First-principles data

MnFeAl4 intermetallic in P4/mmm, no. 123 / PBEsol / net spin moment: 0.16 μB/atom
Rb2ZnF6 in Fm-3m / vdW-DF-cx / compression modulus: 18 GPa
PbGe5 in Imm2 / PBEsol (remark: without LO-TO splitting) / ω_max(Γ): 270 cm⁻¹
Ga3VO7 in R3m / PBEsol+U (remark: doubtful) / electron band mass: 1.17 m_e
RbKMg2As2 (rubidium potassium magnesium arsenide) in P4mm, no. 99, fixed RbKMg2P2 cell / PBEsol+D3(BJ) / calculated VBM–CBM gap: 1.63 eV
ZrSi2O6 in C2/m / PBEsol / compression modulus: 229 GPa
KLi2As (potassium lithium arsenide) in Pmmn, no. 59 / HSE06 / cell volume per atom: 23.3 A^3/atom
Ca2AgSi (calcium silver silicide) in Fm-3m, no. 225 / vdW-DF-cx / cell volume per atom: 23.0 A^3/atom